[HSE06 hybrid DFT] Ga2Na2GeSe6(100) slab (Fdd2), Se termination above Ge, from the bulk band edges: ionization energy = 6.93 eV
[HSE06 hybrid DFT] chalcopyrite AgGaS2 (I-42d), interstitial S: (+/0) defect level above the top of the valence band = 0.35 eV, (+/0) defect level below the bottom of the conduction band = 1.92 eV
[r2SCAN with HSE06 band edges] Mg2SiO4 (Cmc21), Mg on Si's site (remark: further charges may be stable): ZPL of the conduction-band-to-defect transition (initial charge state -1) = 4.57 eV, relaxation energy for electron capture in charge state -1 = 1.38 eV, ⟨ħω⟩ (e⁻ capture, initial q = -1) = 70 meV, lower bound to the Huang-Rhys S factor for electron capture at a centre in charge state -1 = 19.8, classical nonradiative multiphonon (NMP) barrier for electron capture in charge state -1 = 1.84 eV, PL band maximum ħω_max for radiative capture of a CBM electron in charge state -1 = 3.19 eV
[HSE06 hybrid DFT] α-quartz silicon dioxide (P3221), As_Si-Al_Si complex: pair binding energy for (Al_Si–As_Si) (q = +1) formed from Al_Si (q = 0) + As_Si (q = +1) (energy cost of separating the pair) = 0.45 eV, pair binding energy for (Al_Si–As_Si) (q = 0) formed from Al_Si (q = -1) + As_Si (q = +1) (energy cost of separating the pair) = 1.33 eV, pair binding energy for (Al_Si–As_Si) (q = -2) formed from Al_Si (q = -1) + As_Si (q = -1) (energy cost of separating the pair) = -0.92 eV
[r2SCAN+rVV10] Tl2GeSe3 (P-1), small electron polaron (remark: no self-trapped carrier was found): EST = 0.00 eV
[r2SCAN meta-GGA] Nb3CoS6 (P6322), V_Co (q = 0) center, at the Co-rich extreme: defect formation energy (no ionic relaxation) = 1.16 eV, total magnetic moment change ΔM = 1.9 μB
[HSE06 hybrid DFT] thortveitite-type scandium digermanate(110) slab (C2/m), 2 O termination above Sc, from the bulk band edges: ionization energy = 8.81 eV
[r2SCAN with HSE06 band edges] InZn2AgS4 (I-42m), Al_Zn center, growth conditions giving the lowest defect formation energy: formation energy in the +1 charge state with the Fermi level at the valence band maximum = -0.98 eV, formation energy in the 0 charge state with the Fermi level at the valence band maximum = 1.17 eV